Simulation summary

Q: What does r2SCAN+U shifted to the HSE06 gap give for NiAsO₄ (I4₁md)?
A: The static index of refraction (electronic only) is 3.00, the high-frequency dielectric constant is 8.98, the index of refraction at 589 nm is 4.10, the Δn(λ → ∞) is 0.059, the birefringence at a wavelength of 589 nm is 0.168 and the photon energy at which the direct absorption coefficient reaches 1 μm⁻¹ is 1.55 eV.

Q: What does DFT (r2SCAN) give for CaGa4Al2 (Cmcm)?
A: The average Bader volume of Ca is 14.3 Å^3, the average Bader volume of Ga is 24.5 Å^3 and the average Bader volume of Al is 13.3 Å^3.

Task: estimate the r2SCAN+rVV10 result for Rb₃UPu₂S₆ (C2/m).
Answer: J_s 0.44 T

Task: estimate the DFT (r2SCAN) result for LaAgGa3 (I-4m2).
Answer: V_zz(La) 4.84 ×10²¹ V/m², (V_xx − V_yy)/V_zz at the La site 0.00, absolute value of eQV_zz/h at the lanthanum nucleus 24.1 MHz, highest pure quadrupole resonance frequency of lanthanum 5.17 MHz, V_zz(Ag) -6.76 ×10²¹ V/m² and (V_xx − V_yy)/V_zz at the Ag site 0.00

Task: estimate the DFT (r2SCAN) result for CrRh₃Zn₂ (Cmmm).
Answer: ρ × λ (worst axis) 23.3 ×10⁻¹⁶ Ω m²

Q: What does hybrid DFT (HSE06) give for Li₃Mg₅GeSb₃ (R3m)?
A: The theoretical minimum vertical gap between the valence and conduction bands is 1.67 eV, the theoretical energy gap including spin-orbit interaction is 1.05 eV and the theoretical direct band gap with SOC is 1.55 eV.

Task: estimate the DFT (r2SCAN) result for Dy₂CuGe₆ (Amm2).
Answer: V_zz(Cu) -1.02 ×10²¹ V/m², (V_xx − V_yy)/V_zz at the Cu site 0.25, absolute value of eQV_zz/h at the copper nucleus 5.44 MHz and highest pure quadrupole resonance frequency of copper 2.75 MHz

Task: estimate the DFT (r2SCAN) result for La₂MgAg₄Al₃ (P-4m2).
Answer: distance between the nearest silver and aluminum atoms 2.54 Å, distance between the nearest magnesium and silver atoms 2.68 Å and distance between the nearest lanthanum and silver atoms 3.41 Å

Q: What does hybrid DFT (HSE06) give for BaCu₃Rh₄O₁₂ (Im-3)?
A: The theoretical bandgap energy is 0.00 eV.

Q: What does DFT (r2SCAN) give for ZrRh4Zn2Si (P4/mmm)?
A: The 4d-projected electron count per Zr site in the occupied bands is 3.0, the Zr 4d-band center vs. E_F (occupied states) is -3.34 eV, the 4d-projected electron count per Rh site in the occupied bands is 8.5, the Rh 4d-band center vs. E_F (occupied states) is -3.08 eV, the 3d-projected electron count per Zn site in the occupied bands is 10 and the Zn 3d-band center vs. E_F (occupied states) is -7.60 eV.

Task: estimate the DFT (r2SCAN) result for Sr₂Ca₃Zn₄ (P2₁/c).
Answer: average Sr Bader charge 1.27 e, average Ca Bader charge 1.26 e and average Zn Bader charge -1.58 e

Q: What does DFT (r2SCAN) give for Ca₂Ir₂Al₃ (C2/m)?
A: The V_zz(Ca) is -4.36 ×10²¹ V/m², the (V_xx − V_yy)/V_zz at the Ca site is 0.32, the absolute value of eQV_zz/h at the calcium nucleus is 4.30 MHz and the highest pure quadrupole resonance frequency of calcium is 0.912 MHz.

Task: estimate the r2SCAN+U result for Li2CuCo(PO4)2 (P21/m).
Answer: V_zz(Cu) 20.5 ×10²¹ V/m², (V_xx − V_yy)/V_zz at the Cu site 0.52, absolute value of eQV_zz/h at the copper nucleus 109 MHz, highest pure quadrupole resonance frequency of copper 56.9 MHz, V_zz(Co) 10.4 ×10²¹ V/m² and (V_xx − V_yy)/V_zz at the Co site 0.51

Task: estimate the DFT (r2SCAN) result for TaMo₂ (P4/mmm).
Answer: shear modulus μ 107 GPa, elastic modulus 281 GPa, Poisson coefficient 0.32, density ρ 12.7 g cm⁻³, bulk modulus under hydrostatic loading 253 GPa and Ranganathan–Ostoja-Starzewski anisotropy index 0.32

Q: What does r2SCAN+U give for TlMnF₄ (C2/c)?
A: The c-axis hole mass m_h,c is 3.1 m0, the b-axis hole effective mass is 3.6 m0 and the effective hole mass m_h along the reciprocal axis a* is 12 m0.

Task: estimate the DFT (r2SCAN) result for YNiRhSi₂ (I-4m2).
Answer: B_0 153 GPa